First-principles data

1. MnInSn2S5 (space group P21): r2SCAN+rVV10 electron effective mass at 2° from the a axis 1.6 m_0, electron effective mass me* along the b direction 4.6 m_0, electron effective mass at 2° from the normal to the ab plane 5.0 m_0
2. TaCa5N4F2 (space group Amm2, no. 38): r2SCAN electron effective mass along the c axis 0.89 m_0, electron effective mass along a 1.2 m_0, electron effective mass me* along the b direction 1.3 m_0
3. RuBaO4F (space group P-1, no. 2): r2SCAN electron effective mass at 4° from the a axis 4.7 m_0, me* at 7° from b 8.4 m_0, electron effective mass at 7° from the normal to the ab plane 8.8 m_0
4. Fe2ZnBa2F14 (space group Pc, no. 7): r2SCAN+U electron effective mass m* parallel to the reciprocal axis a* 13 m_0
5. Zn2OsCl8 (space group P-1): r2SCAN+rVV10 electron effective mass along a 4.5 m_0
6. O (space group Fmmm): r2SCAN+rVV10 electron effective mass along a 2.4 m_0, electron effective mass me* along the b direction 2.7 m_0, electron effective mass along the c axis 5.2 m_0
7. Sr2Ba3Sb3 (space group P6_3/mcm, no. 193): r2SCAN+rVV10 effective mass of electrons in the (001) plane 0.41 m_0, electron effective mass along the c axis 0.28 m_0
8. BiCaF6 (space group R-3, no. 148): r2SCAN effective mass of electrons in the (001) plane 21 m_0, electron effective mass along the c axis 29 m_0
9. PuUNa2N4 (space group P2/m, no. 10): r2SCAN electron mass 3° off the c-axis 5.2 m_0, electron effective mass me* along the b direction 6.7 m_0, conduction-band effective mass 3° off the bc-plane normal 42 m_0
10. Ca5Sb2P (space group Pnma, no. 62): r2SCAN+rVV10 electron effective mass along a 0.90 m_0, electron effective mass me* along the b direction 0.93 m_0, electron effective mass along the c axis 1.2 m_0
11. NiCu2Rb2Cl6 (space group P-1, no. 2): r2SCAN+U+rVV10 electron mass 2° off the c-axis 12 m_0
12. AgMoS2O8 (space group C2/m, no. 12): r2SCAN+U electron effective mass me* along the b direction 2.1 m_0, effective mass of electrons at an angle of 15° to [10−1] 3.3 m_0, effective mass of electrons at an angle of 21° to [101] 11 m_0